First-principles data

a-Ta2O5 slab with 4.7 surface OH per nm², reaction RuCp2 → Ru(C5H5)* + C5H5* (RuCp2 = bis(cyclopentadienyl)ruthenium), cell footprint 1.27 nm², gas pressure set to 10 Pa
functional: transition-state theory on optB88-vdW//r2SCAN+rVV10
remark: r2SCAN+rVV10 missed its lab check on sticking probabilities; one patch of a glass that a learned potential made; the saddle may be that of another motion; the slab has a lower form; with estimated vibrations
common logarithm of the forward reaction rate coefficient (per second, from the adsorbed state) at 250 °C: -10.7

CHF3 adsorbed at the a-Si3N4 surface with 4.3 nm⁻² NH2 and 4.3 nm⁻² NH, associative (non-dissociative) adsorption at 0.86 nm⁻²
functional: r2SCAN+rVV10
remark: one small patch, and a learned potential made the glass; the surface is metastable, as it has a lower form
E_def(surface): 0.05 eV
ΔE_def of the adsorbate: 0.02 eV
ΔE_int of the deformed adsorbate and slab: -0.64 eV
dispersion component of the adsorption energy from the nonlocal correlation functional: -0.19 eV
adsorption ΔZPE: 0.02 eV
harmonic wavenumber of the highest-frequency adsorbate mode: 3176 cm⁻¹

initially bare Si0.5Ge0.5(100), with buckled dimers (p(2×2)), after adsorbing 8.2 Br per nm², removal of one surface atom as GeBr4(g), 1.23 nm^2 surface supercell
functional: RPBE//r2SCAN+rVV10
remark: not checked against measurements; a rebuilt layer, which a real surface needn't reach; an upper bound; one random arrangement of the alloy
E_removal (easiest site found, any ligands from the surface): 1.25 eV

model native oxide of W: a-WO3, 4.1 OH nm⁻², reaction Hf(MeCp)2Me2 → Hf(MeCp)2Me* + Me* (Hf(MeCp)2Me2 = dimethylbis(methylcyclopentadienyl)hafnium), cell footprint 1.46 nm², gas pressure set to 10 Pa
functional: transition-state theory on rev-vdW-DF2//r2SCAN+rVV10
remark: this method missed its lab check on sticking probabilities; one patch of a glass that a learned potential made; with estimated vibrations
common logarithm of the forward reaction rate coefficient (per second, from the adsorbed state) at 250 °C: 4.8

amorphous InGaZnO4 (a-InGaZnO4), O atom (bonded to 2 In and 2 Zn; 3.70 Å from the defect) at an O vacancy (charge 0; the missing O was bonded to 1 In and 2 Zn; nearest metals Zn at 1.9 Å, In at 1.9 Å, Zn at 2.3 Å, Ga at 2.8 Å and Ga at 3.0 Å)
functional: LAK on r2SCAN geometries
remark: such values missed their lab check; a learned potential made the glass
nuclear quadrupole coupling constant C_Q of ¹⁷O: 3.06 MHz

parallel bilayer of GaSe-type AlS on H-MoTe2 in AbA CaaC stacking, anion positions in capital letters, lowest plane first, strained to remove the lattice mismatch
functional: optB86b-vdW
remark: not checked against measurements
valence band maximum with respect to the top-surface vacuum level: -5.018 eV
energy of the conduction band bottom with the top-side vacuum level set to zero: -4.274 eV

Pt(CH2CHCH2)2 + Si2H6 → Pt(CH2CHCH2)(SiH3) + SiH3CH2CHCH2 (silylation, gas phase)
functional: PBE0-D3(BJ)//ωB97X-D3(BJ)
remark: not checked against measurements
TS enthalpy at 298 K relative to separated reactants (singlet pathway, step 2 of 2): 5.4 kJ mol⁻¹

amorphous oxide of Ga and Zn in the atomic ratio 5:1, O atom (bonded to 3 Ga and 1 Zn; 2.92 Å from the defect) at an O vacancy holding one H (charge +1; as H on metal; the missing O was bonded to 3 Ga; nearest metals Ga at 1.8 Å, Ga at 2.2 Å, Ga at 2.4 Å, Ga at 3.3 Å and Ga at 3.5 Å)
functional: DFT-r2SCAN
remark: such values missed their lab check; a learned potential made the glass
nuclear quadrupole coupling constant C_Q of ¹⁷O: 2.59 MHz
electric-field-gradient (EFG) asymmetry η: 0.80